1. Si-substituted GaAlAs₂ (P-4m2, 6.25% of the As sublattice, dopant concentration 1.4×10²¹ cm⁻³), ordered alloy, periodic array of neutral dopants, at the undoped r2SCAN lattice, no spin-orbit coupling: LAK on r2SCAN geometries (remark: not checked against measurements) zone-folding-corrected Fermi velocity ratio vF(doped)/vF(undoped band) 1.02, Fermi-surface spectral weight of the unfolded band 72 %, Si contribution to the band at the Fermi level 12 %, fraction of the band on the replaced host atom prior to doping, at the Fermi surface 4.7 %
2. silicon-doped AlP (F-43m) with a dopant concentration of 7.6×10²⁰ atoms/cm³ (3.12% of the aluminum replaced), periodic array of neutral dopants, at the undoped r2SCAN lattice, no spin-orbit coupling: DFT (r2SCAN) (remark: not checked against measurements) zone-folding-corrected Fermi velocity ratio vF(doped)/vF(undoped band) 0.95, Fermi-surface spectral weight of the unfolded band 92 %, Si contribution to the band at the Fermi level 6.1 %, fraction of the band on the replaced host atom prior to doping, at the Fermi surface 1.6 %
3. Zn₂SnO₄ (P₄₁₂₂) with Mo replacing 6.25% of the Zn atoms, i.e. 1.5×10²¹ Mo atoms per cm³, periodic array of neutral dopants, site beside 6 O, at the undoped r2SCAN lattice, no spin-orbit coupling: TASK on r2SCAN geometries (remark: not checked against measurements) zone-folding-corrected Fermi velocity ratio vF(doped)/vF(undoped band) 0.96, Fermi-surface spectral weight of the unfolded band 97 %, Mo contribution to the band at the Fermi level 2.1 %, fraction of the band on the replaced host atom prior to doping, at the Fermi surface 0.9 %
4. heavily doped Ge (Fd-3m) with V substituting for 1.56% of the host atoms (6.8×10²⁰ cm⁻³), periodic array of neutral dopants, at the undoped r2SCAN lattice, no spin-orbit coupling, conduction band edge taken at L: TASK on r2SCAN geometries (remark: not checked against measurements) zone-folding-corrected Fermi velocity ratio vF(doped)/vF(undoped band) 0.79, Fermi-surface spectral weight of the unfolded band 77 %, V contribution to the band at the Fermi level 12 %, fraction of the band on the replaced host atom prior to doping, at the Fermi surface 1.6 %
5. SnO₂:Se (P42/mnm, 3.12% of the O sublattice, [Se] = 1.7×10²¹ cm⁻³), periodic array of neutral dopants, at the undoped r2SCAN lattice, site symmetry m, no spin-orbit coupling: TASK on r2SCAN geometries (remark: not checked against measurements; another form is close in energy, and other methods may prefer it) v_doped/v_undoped (conduction band velocity, supercell folding corrected, at the filling level for one electron per dopant) 0.97, conduction-band spectral weight after unfolding, at the energy one electron per impurity atom would reach 93 %, Se character of the conduction band at the Fermi level corresponding to one electron per dopant 2.6 %, fraction of the conduction band on the replaced host atom prior to doping, at the filling level for one electron per dopant 1.5 %
6. 2H-MoTe2 (P63/mmc) with N on 6.25% of the Te sites (1.6×10²¹ cm⁻³), bulk layered crystal, periodic array of neutral dopants, at the undoped r2SCAN+rVV10 lattice, no spin-orbit coupling: r2SCAN on r2SCAN+rVV10 geometries (remark: not checked against measurements) band velocity relative to the undoped band's, corrected for the dopant array's band folding, valence band, at the level one hole per dopant would reach 0.89, spectral weight retained by the unfolded valence band at the level one hole per dopant would reach 59 %, atom-projected N fraction of the valence band at EF for a hole density equal to the dopant density 0.4 %, replaced-atom fraction of the undoped host valence band at the level that one hole per dopant would reach 1.1 %
7. Mo-site-doped 2H-MoTe₂ (P63/mmc) with an atomic ratio V/(Mo + V) of 3.12% (4.1×10²⁰ cm⁻³), bulk layered crystal, periodic array of neutral dopants, at the undoped r2SCAN+rVV10 lattice, no spin-orbit coupling: r2SCAN on r2SCAN+rVV10 geometries (remark: not checked against measurements; the mass is rough, as the band is strongly mixed) zone-folding-corrected Fermi velocity ratio vF(doped)/vF(undoped band) 0.93
8. InN:Se (P63mc, [Se] = 2.0×10²¹ cm⁻³, 6.25% of N sites), periodic array of neutral dopants, at the undoped r2SCAN lattice, no spin-orbit coupling: HSE06 on r2SCAN geometries (remark: not checked against measurements) zone-folding-corrected Fermi velocity ratio vF(doped)/vF(undoped band) 1.01, Fermi-surface spectral weight of the unfolded band 89 %, Se contribution to the band at the Fermi level 1.6 %, fraction of the band on the replaced host atom prior to doping, at the Fermi surface 3.8 %
9. thallium-doped InP (F-43m) with a dopant concentration of 3.1×10²⁰ atoms/cm³ (1.56% of the indium replaced), periodic array of neutral dopants, at the undoped r2SCAN+rVV10 lattice, no spin-orbit coupling: TASK on r2SCAN geometries (remark: not checked against measurements) v_doped/v_undoped (conduction band velocity, supercell folding corrected, at the filling level for one electron per dopant) 1.08, conduction-band spectral weight after unfolding, at the energy one electron per impurity atom would reach 95 %, Tl character of the conduction band at the Fermi level corresponding to one electron per dopant 8.6 %, fraction of the conduction band on the replaced host atom prior to doping, at the filling level for one electron per dopant 0.9 %
10. GaAlAs2 (P-4m2) with Be on 3.12% of the Ga sites (3.4×10²⁰ cm⁻³), ordered alloy, periodic array of neutral dopants, at the undoped r2SCAN lattice, no spin-orbit coupling: TASK on r2SCAN geometries (remark: not checked against measurements) zone-folding-corrected Fermi velocity ratio vF(doped)/vF(undoped band) 0.99, Fermi-surface spectral weight of the unfolded band 98 %, Be contribution to the band at the Fermi level 0.5 %, fraction of the band on the replaced host atom prior to doping, at the Fermi surface 0.4 %
11. C-doped InAlP₂ (P4̅m2), 6.25% C_P, 1.4×10²¹ cm⁻³, ordered alloy, periodic array of neutral dopants, at the undoped r2SCAN lattice, no spin-orbit coupling: LAK on r2SCAN geometries (remark: not checked against measurements) zone-folding-corrected Fermi velocity ratio vF(doped)/vF(undoped band) 0.97, Fermi-surface spectral weight of the unfolded band 98 %, C contribution to the band at the Fermi level 5.6 %, fraction of the band on the replaced host atom prior to doping, at the Fermi surface 4.8 %
12. cubic SrTiO3 (Pm-3m) with Ge on 3.7% of the Ti sites (6.2×10²⁰ cm⁻³), periodic array of neutral dopants, at the undoped r2SCAN lattice, no spin-orbit coupling: LAK on r2SCAN geometries (remark: not checked against measurements) v_doped/v_undoped (conduction band velocity, supercell folding corrected, at the filling level for one electron per dopant) 1, conduction-band spectral weight after unfolding, at the energy one electron per impurity atom would reach 83 %, Ge character of the conduction band at the Fermi level corresponding to one electron per dopant 0.0 %, fraction of the conduction band on the replaced host atom prior to doping, at the filling level for one electron per dopant 3.6 %
13. MgZnO₂ in space group Pmc2₁ with 3.12% Mo substitution on the Mg sublattice, 6.6×10²⁰ cm⁻³, ordered alloy, periodic array of neutral dopants, at the undoped r2SCAN lattice, site symmetry 1, no spin-orbit coupling: TASK on r2SCAN geometries (remark: not checked against measurements; another form is close in energy, and other methods may prefer it; the mass is rough, as the band is strongly mixed; dopant states pin the Fermi level, so the carrier count is an estimate) band velocity relative to the undoped band's (corrected for the array's band folding, conduction band, at the level that 0.5 electrons per dopant would reach) 0.88